- Ga$_{2}$Al$_{2}$As$_{3}$Sb in Cm, neutral Sb monovacancy (VSb) (site 1 of 2), 48-atom cell, from the pure elements: DFT (r2SCAN) (remark: doubtful) formation energy E$_{f}$ 2.67 eV
- KLaTi$_{2}$O$_{6}$ in Imm2, neutral K on the La site (KLa), 40-atom cell, from the pure elements: r2SCAN+rVV10 formation energy E$_{f}$ 7.99 eV
- Ba$_{4}$Mg$_{2}$RhCu in P-6m2, neutral Rh on the Mg site (RhMg) (next to 3 Cu), 32-atom cell, from the pure elements: DFT-PBEsol (remark: doubtful) formation energy E$_{f}$ -0.69 eV
- TaTe$_{3}$ in P2$_{1}$/m, neutral Te monovacancy (VTe) (site 5 of 6), 32-atom cell, Ta-rich: r2SCAN+D3(BJ) formation energy E$_{f}$ 1.92 eV
- Sn$_{2}$SSe$_{3}$ in P3m1, neutral S monovacancy (VS) (site 1 of 2), 36-atom cell, from the pure elements: PET-OMAD-S+D3(BJ) (machine-learned potential) (remark: doubtful: it relaxed to a cell whose proportions differ from the given one's by over 8%) formation energy E$_{f}$ 1.68 eV
- Ta$_{2}$NbWS$_{8}$ in P3m1, neutral Nb monovacancy (VNb), 48-atom cell, from the pure elements: PET-OMat-S (machine-learned potential) (remark: doubtful: it includes the strain energy of another functional's geometry) formation energy E$_{f}$ 5.64 eV
- Y$_{3}$N$_{2}$ in R-3m, neutral interstitial C (C$_{\mathrm{i}}$), 35-atom cell, N-rich: r2SCAN-L (remark: doubtful: it includes the strain energy of another functional's geometry) formation energy E$_{f}$ -0.97 eV
- Na$_{2}$LiRhCl$_{6}$ in R3, neutral Rh on the Na site (RhNa) (site 2 of 2), 30-atom cell, from the pure elements: DFT-PBEsol (remark: doubtful) formation energy E$_{f}$ 4.61 eV
- Zr4AuSnC2 in P-6m2, neutral Sn vacancy, 32-atom cell, from the pure elements: MACE-MPA-0 (machine-learned potential) formation energy E$_{f}$ 2.07 eV
- Mg3AgIn in Pm-3m, neutral Ag vacancy, 30-atom cell, from the pure elements: PET-OMAD-S (machine-learned potential) formation energy E$_{f}$ 0.81 eV
- MgPt6Pd in Fm-3m, neutral Pt vacancy, 32-atom cell, from the pure elements: DFT-PBEsol (remark: doubtful) formation energy E$_{f}$ 1.74 eV
- InSb2Se, neutral Se-on-In antisite in a sheet, 36-atom cell, from the pure elements: BLYP (remark: doubtful: it includes the strain energy of another functional's geometry) formation energy E$_{f}$ 1.47 eV
- Sc5Rh4Sn in P4/mmm, neutral Rh-on-Sc antisite (site 3 of 3), 40-atom cell, from the pure elements: DFT (r2SCAN) (remark: doubtful) formation energy E$_{f}$ 1.54 eV
- LaRh$_{2}$P$_{2}$ in P4/nmm, neutral La monovacancy (VLa), 40-atom cell, from the pure elements: AM05 (remark: doubtful: it includes the strain energy of another functional's geometry) formation energy E$_{f}$ 5.27 eV
- BaZn2Al in R-3m, neutral Al vacancy, 32-atom cell, from the pure elements: DFT (r2SCAN) formation energy E$_{f}$ 1.12 eV
- Ca2Nb3O8 in C2/m, neutral Ca vacancy, 26-atom cell, from the pure elements: r2SCAN+rVV10 (remark: doubtful: a missing or small moment may come from starting with too little spin, or none) formation energy E$_{f}$ 3.81 eV